crystal; symmetry; system; functional; theoretical energy gap [eV]; expt.
TiRuPt2Si5; P3m1, No. 156; -; DFT-PBEsol; 0.00; -
HgSe; P3_221, No. 154; under uniaxial strain of +1.6% in the [1-100] direction; DD-r²SCANH; 2.18; unstrained HgSe (F-43m): band gap = 0.0 eV (zero-gap material)
InGaAl2N3P; Cm, No. 8; -; SCAN; 0.24; -
PtCoAl; Pnma, No. 62; -; DFT-PBEsol; 0.00; -